Calculated properties

- oxygen vacancy near the a-HfO<sub>2</sub>/a-In<sub>2</sub>O<sub>3</sub> interface, 2.4 Å into the amorphous In2O3 from interface 1, total charge 0, reaction: the O vacancy + H2 → 2 H on its cations: RPBE (remark: one path at one site in one model; a route with other bond changes is lower; may include a change elsewhere in the stack; not checked against measurements) energy of the transition state relative to the final state 1.22 eV
- O dangling bond (backed by one Si) near the interface of SiO2 on Si(001), 3.8 Å into the amorphous SiO2 from interface 1, total charge 0, reaction: O-H + H′2 → O-H′ + HH′: DFT-r2SCAN (remark: one path at one site in one model; the same calculation in HSE06 missed its lab check) energy of the transition state relative to the final state 2.80 eV
- amorphous SiO<sub>2</sub> with 4.1 OH/nm², reaction O-H* + O-AlCl2* → (O)2AlCl* + HCl (later ligand exchange; following O-H* + AlCl3 → O-AlCl2* + HCl; the grafted Al is bonded to one O and one OH of the surface), A = 1.45 nm² per surface cell: ωB97M-V//r2SCAN+rVV10 (remark: r2SCAN+rVV10 missed its lab check on barriers; one patch of a glass that a learned potential made; other bonds change too) reverse barrier from the adsorbed products 0.30 eV, overall reaction barrier, maximum energy rise from any state to a subsequent state, including product desorption 1.80 eV
- TiO<sub>2</sub>(110) (rutile, chlorinated, terminal Cl: 2.6 nm⁻², bridging Cl: 2.6 nm⁻²), etch step *TiCl2 + HCl(g) → *TiCl2-Cl + H (on 1 O) (HCl splitting its H-Cl bond), site with one Ti having initial d(Ti–O) = 1.83, 1.84, 1.96, 2.01 Å and d(Ti–Cl) = 2.47, 2.50 Å, cell area 1.15 nm²: RPBE//r2SCAN+rVV10 (remark: not checked against measurements; a higher saddle may lie on the way; includes the strain of a crowded layer; other bonds change too; sensitive to the slab's thickness; the product isn't quite the equation's; the saddle covers only a later part of the step; the saddle covers only part of the step) activation barrier in the reverse direction 0.64 eV
- Cl-terminated Si<sub>0.5</sub>Ge<sub>0.5</sub>(100)-(2×1) surface with one Cl per dimer atom, etch step (*Ge)(*Si)SiCl2 + HCl(g) → (*Si)SiCl3 + *GeH (HCl breaking the Si-Ge back bond; once the site has reacted with 1 HCl), surface area of 1.22 nm² per cell: r2SCAN+rVV10 (remark: this method missed its lab check on barriers; includes the strain of a crowded layer; one random arrangement of the alloy; other bonds change too) activation barrier in the reverse direction 0.77 eV
- Si dangling bond bonded to two C atoms and one N atom near the interface between nitrided SiO2 and 4H-SiC(11-20), 0.6 Å into the 4H-SiC from interface 1, total charge 0, reaction: Si• + HCl → Si-Cl + H: DFT-r2SCAN (remark: one path at one site in one model; the products have a lower arrangement; not checked against measurements) energy of the transition state relative to the final state 0.44 eV
- threefold-coordinated Ga with a dangling bond, bonded to two As and one O, near the interface of Al<sub>2</sub>O<sub>3</sub> on the Ga-terminated GaAs(001) surface, 0.5 Å into the GaAs from interface 2, the lower cation-terminated (001) face of GaAs against Al2O3, total charge 0, reaction: Ga• + H2O → Ga-OH + H: DFT-r2SCAN (remark: one path at one site in one model; the released atom ends up bonded, not free; the products have a lower arrangement; not checked against measurements) energy of the transition state relative to the final state 0.51 eV
- oxygen vacancy near the a-Al<sub>2</sub>O<sub>3</sub>/a-InGa<sub>3</sub>Zn<sub>2</sub>O<sub>8</sub> interface, 0.4 Å into the amorphous Al2O3 from interface 2, total charge +2, reaction: H in the O vacancy + H on a nearby anion → the vacancy + H2: DFT-r2SCAN (remark: one path at one site in one model; the H2 is bound to the site; an end point may not be fully relaxed; a doubtful saddle; no saddle lies above both ends; more than one step, with one saddle converged; not checked against measurements) energy of the transition state relative to the final state 0.00 eV